PET-OMAD-S+D3(BJ) (machine-learned potential) predicts that rhombohedral perovskite lanthanum gallate (under biaxial strain of +2.4% in the (0001) plane, other dimensions fixed) (remark: without LO-TO splitting) has a top optical phonon of 615 cm-1.

DFT-PBEsol gives rhombohedral LAO (+3% equibiaxial strain in (11$\bar{2}$0)) (remark: without LO-TO splitting) a top optical phonon of 707 cm-1.

rigid-ion Morse (force field) predicts that Sc$_2$TiGeO$_7$ (space group Cmc2$_1$, #36) (remark: doubtful: it relaxed to a cell whose proportions differ from the given one's by over 8%; without LO-TO splitting) has a top optical phonon of 890 cm-1.

MACE-MPA-0 (machine-learned potential) gives In$_6$AsSb$_5$ (space group Cm, #8) (remark: without LO-TO splitting) a top optical phonon of 193 cm-1.

PET-OMat-S (machine-learned potential) predicts that Ti2HfMoC4 (space group P2/m) (remark: without LO-TO splitting) has a top optical phonon of 727 cm-1.

DFT-PBEsol gives anti-NiAs-type niobium nitride (uniaxially strained by +0.8% along [0001]) (remark: without LO-TO splitting) a top optical phonon of 653 cm-1.

optB88-vdW gives B1 lanthanum arsenide (remark: without LO-TO splitting) a top optical phonon of 130 cm-1.

rev-vdW-DF2 predicts that MgSnO$_3$ (magnesium metastannate) (space group R3m, #160) (under biaxial strain of +2% in the (0001) plane, other dimensions fixed) (remark: without LO-TO splitting) has a top optical phonon of 627 cm-1.

DFT-PBEsol gives HgZnSSe (space group P3m1, #156) (remark: without LO-TO splitting) a top optical phonon of 311 cm-1.

PBE+D3(BJ) gives TiZrS$_4$ (space group P3m1, #156) (uniaxially strained by +1.5% along [11$\bar{2}$0]) (remark: without LO-TO splitting) a top optical phonon of 360 cm-1.

PET-OMat-S (machine-learned potential) predicts that a two-dimensional crystal of SnSe (tin monoselenide) (cell parameters taken from GeSe) (remark: without LO-TO splitting) has a top optical phonon of 180 cm-1.

vdW-DF-cx gives a two-dimensional crystal of MgI$_2$ (magnesium iodide) (in-plane uniaxial ε = -1.6%, ⊥ shortest lattice translation) (remark: without LO-TO splitting) a top optical phonon of 309 cm-1.